First-principles data

Q: What does ωB97M-V//r2SCAN+rVV10 give for the reaction C3H7Cl2Si* + H2O → C3H8Cl2OSi + H* at a full inhibitor layer of trichloro(propyl)silane (bound by Si(nPr)Cl3 + H* → SiC3H7Cl2* + HCl; 2.6 per nm²) on amorphous Si3N4 with 4.3 NH2 and 4.3 NH per nm² (1.16 nm² cell) (remark: r2SCAN+rVV10 missed its lab check on layers' densities and losses; its edge-sharing tetrahedra may be unusually reactive; one patch of a glass that a learned potential made; the slab has a lower form)?
A: The final-state energy with products adsorbed, relative to reactants at infinite separation is -0.52 eV, the reaction energy to the fully separated products, referenced to the separated reactants is 0.38 eV and the desorption energy E_des of the gas-phase product is 0.89 eV.

Q: What does rev-vdW-DF2 give for *CH2CH(CH2)O → *CH2CHCH2 + *O over Mo(110) (remark: not checked against measurements)?
A: The reaction energy relative to isolated adsorbed species, without coadsorbate interactions is -1.93 eV.

Task: estimate the RPBE//rev-vdW-DF2 result for the reaction Al(N(CH3)2)2Br* → Al(N(CH3)2)2* + Br* on Al/Sc-terminated Al3Sc(111) (remark: this method puts whole depositions too far uphill).
Answer: reaction energy relative to isolated adsorbed species, without coadsorbate interactions -0.31 eV

Task: estimate the r2SCAN on r2SCAN+rVV10 geometries result for the reaction Si-N + H2O → Si-OH + H-N of one molecule with one Si-N bond in Si2N2O glass (lowest found in a search over such bonds) (remark: the same calculation in r2SCAN+rVV10 missed its lab check on reaction energies; a learned potential made the glass).
Answer: ΔE_rxn (vs. free molecule + empty glass, negative = favourable) -1.75 eV

Q: What does RPBE//rev-vdW-DF2 give for the conversion of adsorbed MoOCl4 and adsorbed SiH3 into adsorbed MoOCl3 and adsorbed SiH3Cl on Si-terminated Mo3Si(110) (remark: this method puts whole depositions too far uphill)?
A: The reaction energy relative to isolated adsorbed species, without coadsorbate interactions is -0.43 eV.

Q: What does rev-vdW-DF2 give for Al(CH3)3F_ads + RhF5_ads → Al(CH3)2F_ads + Rh(CH3)F5_ads over Rh(111) (remark: this method puts whole depositions too far uphill; a bond is so stretched that an adsorbate may be little more than its pieces; a pose with a barely broken bond is lower)?
A: The reaction energy relative to isolated adsorbed species, without coadsorbate interactions is -0.89 eV.

Q: What does r2SCAN+rVV10 give for the reaction O-H* + ZnCl2 → O-ZnCl* + HCl (first ligand exchange) on hydroxylated beta-Ga2O3 (010) surface with 5.8 terminal and 5.8 bridging OH groups per square nanometre (1.37 nm² cell) (remark: not checked against measurements)?
A: The reaction energy with both reactants and products at infinite separation is -0.87 eV, the reaction energy from separated reactants to adsorbed products, before desorption is -1.31 eV and the desorption energy E_des (gaseous product) is 0.44 eV.

Q: What does r2SCAN+rVV10//rev-vdW-DF2 give for the surface reaction SiCl2I2* → SiCl2I* + I* on the Ni-terminated δ-Ni2Si(100) surface (axes b < a < c) (remark: not checked against measurements; a bond is so stretched that an adsorbate may be little more than its pieces)?
A: The reaction energy relative to isolated adsorbed species, without coadsorbate interactions is -2.04 eV.

Task: estimate the RPBE//rev-vdW-DF2 result for the reaction Ni(tmeda)Cl* → Ni(tmeda)* + Cl* on Si-terminated NiSi2(111) (tmeda: tetramethylethylenediamine) (remark: this method puts whole depositions too far uphill).
Answer: reaction energy relative to isolated adsorbed species, without coadsorbate interactions -0.53 eV

Task: estimate the rev-vdW-DF2 result for the reaction Al(C2H5)2(dmap)* → Al(C2H5)(dmap)* + C2H5* on Al/Ni-terminated NiAl(110) (dmap: 1-dimethylamino-2-propoxide) (remark: this method puts whole depositions too far uphill).
Answer: reaction energy relative to isolated adsorbed species, without coadsorbate interactions -0.03 eV

Q: What does r2SCAN on r2SCAN+rVV10 geometries give for the reaction P=O + H2O → P(OH)-OH of one molecule with one P=O bond in borophosphosilicate glass (BPSG) with 3 B and 2 P atoms per 14 Si atoms (Si28B6P4O75 cell) (at one 1.45 Å bond picked as typical, with the attacked P bonded to O at 1.45, O at 1.57, O at 1.57 and O at 1.58 Å, and the double bond's O to P at 1.45 Å, the 2nd of 2 such) (remark: the same calculation in r2SCAN+rVV10 missed its lab check on reaction energies; the glass is a bond-switching model)?
A: The ΔE_rxn (vs. free molecule + empty glass, negative = favourable) is 0.17 eV.

Task: estimate the optB88-vdW//rev-vdW-DF2 result for the reaction Ti(cyclo[CCHCHCHCH])(CH3)2(Cp)* → Ti(CH3)2(Cp)* + cyclo[CCHCHCHCH]* on Si-terminated C54-TiSi2(111) (remark: this method puts whole depositions too far uphill; the surface itself rearranges).
Answer: reaction energy relative to isolated adsorbed species, without coadsorbate interactions 0.35 eV

Q: What does optB88-vdW//rev-vdW-DF2 give for the reaction CH3C(a) → CH2C(a) + H(a) on RhSi(011) in the MnP structure with Si termination (axes b < a < c) (remark: not checked against measurements)?
A: The reaction energy relative to isolated adsorbed species, without coadsorbate interactions is -0.03 eV.

Q: What does optB88-vdW//rev-vdW-DF2 give for OH_ads → H_ads + O_ads on TaSi2(10-12), Si-terminated (remark: not checked against measurements; the surface itself rearranges)?
A: The reaction energy relative to isolated adsorbed species, without coadsorbate interactions is -0.82 eV.

Q: What does r2SCAN on r2SCAN+rVV10 geometries give for the reaction Si-H + H2 → Si-H + H2 of one molecule with one Si-H bond in amorphous Si36N22C28H54 (SiCN:H, [H] = 39 at.%) (at one 1.5 Å bond picked as typical, with the attacked Si bonded to 1 H, 1 N and 2 C, and the leaving H to 1 Si) (remark: the same calculation in r2SCAN+rVV10 missed its lab check on reaction energies; the glass is a bond-switching model; an exchange, so it measures only a rearrangement of the glass)?
A: The reaction energy (relative to the gas-phase molecule and pristine glass, by-product in the gas phase, negative if exothermic) is 0.00 eV.

Q: What does rev-vdW-DF2 give for the reaction Ru(Cp)* + O* → Ru(cyclo[CCHCHCHCH])* + OH* on Ru(0001) (remark: this method puts whole depositions too far uphill)?
A: The reaction energy relative to isolated adsorbed species, without coadsorbate interactions is 0.55 eV.